Relaxed structures from a DFT study of the gas-phase ligand exchange Pt(MeCp)(CH3)3 + Al(C2H5)3 → Pt(C2H5)(MeCp)(CH3)2 + Al(C2H5)2(CH3)

They can include metastable forms and fragments. Learned potentials proposed many of the starting structures.

The products' complex (1 Al, 15 C, 31 H and 1 Pt atoms, singlet), relaxed in ωB97X-D3(BJ):
48
pbc="F F F"
Pt -0.2 1.18 -0.29
C 0.604 3.071 -0.196
H 0.777 3.431 -1.221
H 1.554 3.096 0.353
H -0.116 3.736 0.303
C 1.683 0.748 -1.029
H 1.744 -0.259 -1.463
H 1.898 1.463 -1.837
H 2.458 0.846 -0.258
C 2.465 -1.767 1.08
H 2.498 -1.161 1.998
H 2.742 -2.799 1.374
H 3.262 -1.409 0.409
C -2 3.176 -2.371
H -1.278 3.164 -3.2
H -1.756 4.022 -1.712
H -3.002 3.356 -2.795
C -1.979 1.879 -1.62
C -2.429 1.678 -0.264
H -2.843 2.446 0.388
C -2.293 0.294 0.046
H -2.554 -0.183 0.99
C -1.723 -0.366 -1.082
H -1.577 -1.436 -1.196
C -1.531 0.626 -2.108
H -1.121 0.443 -3.101
Al 0.703 -1.893 0.22
C 0.501 1.023 1.648
H 0.47 -0.03 1.954
H 1.557 1.324 1.678
C -0.326 1.843 2.633
H -0.312 2.917 2.395
H -1.378 1.519 2.65
H 0.069 1.725 3.657
C -0.767 -2.541 1.371
H -1.746 -2.522 0.86
H -0.505 -3.622 1.395
C -0.911 -2.05 2.817
H -1.3 -1.02 2.864
H 0.059 -2.042 3.341
H -1.596 -2.676 3.416
C 0.686 -2.596 -1.636
H -0.119 -3.355 -1.7
H 0.418 -1.829 -2.383
C 2.029 -3.237 -2.023
H 2.015 -3.692 -3.028
H 2.323 -4.029 -1.314
H 2.844 -2.494 -2.013

The reactants' complex (1 Al, 15 C, 31 H and 1 Pt atoms, singlet), relaxed in ωB97X-D3(BJ):
48
pbc="F F F"
Pt 0.372 -1.306 0.779
C 0.704 -3.33 0.599
H 0.71 -3.658 -0.448
H 1.678 -3.569 1.052
H -0.092 -3.867 1.136
C 1.689 -1.227 -0.802
H 2.605 -1.763 -0.509
H 1.28 -1.694 -1.706
H 1.968 -0.191 -1.037
C -1.204 -1.75 -0.475
H -1.847 -2.477 0.044
H -0.86 -2.196 -1.416
H -1.814 -0.866 -0.706
C -0.266 -2.635 3.829
H -0.228 -2.452 4.915
H 0.432 -3.454 3.601
H -1.283 -2.967 3.576
C 0.094 -1.39 3.076
C 1.431 -0.933 2.78
H 2.353 -1.445 3.056
C 1.334 0.315 2.105
H 2.168 0.917 1.748
C -0.048 0.637 1.943
H -0.453 1.568 1.56
C -0.805 -0.428 2.548
H -1.892 -0.482 2.601
Al -0.28 1.267 -1.133
C -0.229 0.492 -2.948
H -0.457 -0.586 -2.944
H -1.091 0.951 -3.472
C 1.046 0.756 -3.762
H 0.989 0.35 -4.787
H 1.936 0.309 -3.289
H 1.252 1.836 -3.857
C 1.234 2.474 -0.702
H 1.434 2.946 -1.685
H 2.165 1.921 -0.486
C 1.027 3.587 0.336
H 0.968 3.196 1.365
H 1.846 4.328 0.331
H 0.092 4.143 0.157
C -2.08 1.72 -0.424
H -2.41 1.008 0.353
H -2.011 2.696 0.094
C -3.152 1.798 -1.523
H -4.142 2.097 -1.136
H -2.881 2.525 -2.307
H -3.28 0.827 -2.029

An intermediate (1 Al, 15 C, 31 H and 1 Pt atoms, singlet), relaxed in ωB97X-D3(BJ):
48
pbc="F F F"
Pt 0.424 -0.898 0.297
C 1.73 -2.223 1.199
H 1.151 -2.88 1.87
H 2.504 -1.717 1.793
H 2.235 -2.864 0.462
C -1.182 0.256 -0.827
H -2.066 -0.297 -0.489
H -0.976 0.007 -1.872
H -1.562 1.303 -0.887
C 1.867 -0.679 -1.103
H 2.782 -0.297 -0.633
H 2.055 -1.657 -1.563
H 1.493 0.032 -1.85
C -0.579 -2.403 -3.134
H -0.03 -1.449 -3.215
H 0.146 -3.204 -3.356
H -1.352 -2.416 -3.917
C -1.18 -2.581 -1.774
C -2.502 -2.67 -1.46
H -3.333 -2.6 -2.167
C -2.639 -2.861 -0.019
H -3.589 -2.961 0.512
C -1.397 -2.922 0.541
H -1.173 -3.126 1.591
C -0.381 -2.679 -0.523
H 0.438 -3.408 -0.58
Al -0.003 1.599 0.302
C -1.262 2.501 1.519
H -1.884 1.775 2.073
H -1.977 3.05 0.876
C -0.61 3.493 2.494
H 0.057 2.986 3.212
H -1.346 4.058 3.092
H 0.007 4.237 1.96
C 1.097 2.692 -0.912
H 2.121 2.283 -0.982
H 1.219 3.687 -0.443
C 0.516 2.871 -2.324
H 0.428 1.908 -2.856
H 1.127 3.534 -2.96
H -0.5 3.304 -2.295
C 1.353 0.57 1.685
H 1.422 1.686 1.637
H 2.411 0.308 1.567
C 0.837 0.23 3.087
H -0.231 0.473 3.19
H 1.378 0.788 3.87
H 0.956 -0.84 3.307
